bare Co(0001), ordered monolayer of the carboxylic acid C12H24O2 (R-COOH → RCOO* + ½ H2, R = undecyl), 5.44 molecules per nm², 2 per cell / BEEF-vdW on rev-vdW-DF2 geometries (remark: not checked against measurements; uncertain by about 0.2 μB) / Δμ_spin of the ferromagnetic slab (coated − uncoated): 0.0 μB per molecule